DFT-r2SCAN predicts that SnIrRhLaP (P4/nmm) has a mean imaginary part of the interband dielectric function from 800 to 2500 nm of 23.